SrIrCoO$_{6}$ (No. 149), (11-20) slab, thickness t = 5.1 Å | PET-OMat-S (machine-learned potential) | surface energy: 0.66 J/m²
Mg$_{2}$ZrIr$_{3}$ (No. 65), (010) slab, thickness t = 20.1 Å | r²SCAN+SOC | surface energy: 2.27 J/m²
MgScGa (No. 62), (100) slab, thickness t = 13.0 Å | TM (remark: doubtful: it includes the strain energy of another functional's geometry) | surface energy: 1.54 J/m²
ThSb (No. 221), (110) slab, thickness t = 8.1 Å | DFT-PBEsol | surface energy: 0.91 J/m²